When Ag2AuSn [Pmm2] is calculated with r²SCAN (remark: doubtful: it includes the strain energy of another functional's geometry), the ΔHf is 0.0 eV/atom.
We ran PBE on Cu7InO4 [C2/m] (remark: doubtful) and found that its ΔHf is -0.4 eV/atom.
When WMo3S8 [Imm2] is calculated with PET-OMat-S+D3(BJ) (machine-learned potential), the ΔHf is -1.0 eV/atom.
We ran PET-OMAD-S (machine-learned potential) on NbSn2S5Se [P3m1] (remark: doubtful: it includes the strain energy of another functional's geometry) and found that its ΔHf is -0.6 eV/atom.
When HfN4Ti3 [Pm-3m] is calculated with r²SCAN, the ΔHf is -1.9 eV/atom.
When Na2Li2TeSe3 [P3m1] is calculated with r2SCAN+D4 (remark: doubtful: it includes the strain energy of another functional's geometry), the ΔHf is -0.9 eV/atom.
When SeTeTi [P3m1] is calculated with MACE-MPA-0 (machine-learned potential) (remark: doubtful: it includes the strain energy of another functional's geometry), the ΔHf is -0.9 eV/atom.
When LaMg4NaP4 [P2/m] is calculated with PBEsol+D3(BJ) (remark: doubtful: it includes the strain energy of another functional's geometry), the ΔHf is -0.8 eV/atom.
When Ni5Pt3Si4 [P3m1] is calculated with PBEsol, the ΔHf is -0.6 eV/atom.
We ran rSCAN on BeHg2S2Se [I-4m2] (remark: doubtful: it includes the strain energy of another functional's geometry) and found that its ΔHf is -0.5 eV/atom.
We ran LDA on Hg2Mn2N [Cmmm] (remark: doubtful: it includes the strain energy of another functional's geometry) and found that its ΔHf is 0.7 eV/atom.
When Ga4SSe2Te [P3m1] (P3m1 chemical order, 25% hetero-pairs) is calculated with LDA (remark: doubtful: it includes the strain energy of another functional's geometry), the ΔHf is -0.5 eV/atom.